Calculated properties

* Ta6VPt(110) surface in Pm-3, outermost layer VPt, subsurface 2 Ta and, on the other side, outermost layer 2 Ta, subsurface 2 Ta and 2 Ta: r2SCAN meta-GGA mean specific surface energy 2.94 J m⁻², isotropic part of the mean tensile surface stress 2.1 N/m
* Zr5Pb3Se in P63/mcm, (10-10) surface, ending in ZrPbSe over Zr and, on the other side, ending in Zr over Zr and Pb: r2SCAN meta-GGA mean specific surface energy 1.43 J m⁻², isotropic part of the mean tensile surface stress 1.1 N/m
* EuAg5(10-11) surface in P6/mmm, outermost layer a half-occupied layer of Ag, subsurface Ag and Ag and, on the other side, outermost layer a half-occupied layer of Ag, subsurface EuAg2: r2SCAN meta-GGA mean specific surface energy 0.91 J m⁻², isotropic part of the mean tensile surface stress 0.6 N/m
* ZrCoIrIn(100) surface in F-43m, outermost layer CoIr, subsurface ZrIn and, on the other side, outermost layer ZrIn, subsurface CoIr: r2SCAN meta-GGA mean specific surface energy 2.31 J m⁻², isotropic part of the mean tensile surface stress 2.5 N/m
* GdFe2Si2 in I4/mmm, (001) surface, ending in Si over 2 Fe and, on the other side, ending in Gd over Si: r2SCAN meta-GGA mean specific surface energy 1.95 J m⁻², isotropic part of the mean tensile surface stress 0.3 N/m
* Mn2FeGe3(110) surface in Cmmm, outermost layer MnGe, subsurface Ge and, on the other side, outermost layer Ge, subsurface MnFe: r2SCAN meta-GGA mean specific surface energy 1.32 J m⁻², isotropic part of the mean tensile surface stress 0.1 N/m
* Ca5AuZn2 in I4/mcm, (110) surface, ending in 2 Ca over Ca2Au2 and, on the other side, ending in Zn over Ca4Zn2: r2SCAN meta-GGA mean specific surface energy 0.73 J m⁻², isotropic part of the mean tensile surface stress 0.3 N/m
* ZrTaSb in I4/mmm, (110) surface, ending in ZrSb over Ta and, on the other side, ending in Ta over ZrSb: r2SCAN meta-GGA mean specific surface energy 1.54 J m⁻², isotropic part of the mean tensile surface stress 1.8 N/m
* HoCu4In(100) surface in F-43m, outermost layer Ho, subsurface 2 Cu and, on the other side, outermost layer 2 Cu, subsurface In: r2SCAN meta-GGA mean specific surface energy 1.66 J m⁻², isotropic part of the mean tensile surface stress 2.3 N/m
* La2MgTe4(110) surface in I-42d, outermost layer a half-occupied layer of Mg, subsurface LaTe: r2SCAN+rVV10 mean specific surface energy 0.54 J m⁻², isotropic part of the mean tensile surface stress -0.6 N/m
* CuAlSeS(110) surface in Cc, outermost layer S, subsurface Al, S and Al and, on the other side, outermost layer Cu, subsurface Se: r2SCAN meta-GGA mean specific surface energy 0.56 J m⁻², isotropic part of the mean tensile surface stress -0.2 N/m
* ScIr3B2(10-10) surface in P6/mmm, outermost layer B, subsurface 2 Ir and, on the other side, outermost layer ScIr, subsurface B: r2SCAN meta-GGA mean specific surface energy 2.30 J m⁻², isotropic part of the mean tensile surface stress 1.7 N/m
* Ca2Au2InAl3 in Cm, (001) surface, ending in half a plane of Al over CaAu and, on the other side, ending in half a plane of Al over In: r2SCAN meta-GGA mean specific surface energy 1.11 J m⁻², isotropic part of the mean tensile surface stress 0.9 N/m
* ordered Mg0.25Zn0.75O(10-1) surface in Cm, outermost layer MgZnO2, subsurface Zn2O2 and, on the other side, outermost layer Zn2O2, subsurface MgZnO2: r2SCAN meta-GGA mean specific surface energy 1.21 J m⁻², height of occupied surface states above the valence-band maximum (VBM) 0.36 eV, isotropic part of the mean tensile surface stress -1.3 N/m
* Nb7S8(10-11) surface in P3m1, outermost layer S, subsurface Nb3S and, on the other side, outermost layer S, subsurface 2 S: r2SCAN meta-GGA mean specific surface energy 0.97 J m⁻², isotropic part of the mean tensile surface stress 1.6 N/m
* SrCa3IrO6 in C2, (010) surface, ending in 2 Sr over 2 O and, on the other side, ending in Ca2O2 over Ca: r2SCAN meta-GGA mean specific surface energy 0.92 J m⁻², isotropic part of the mean tensile surface stress -0.2 N/m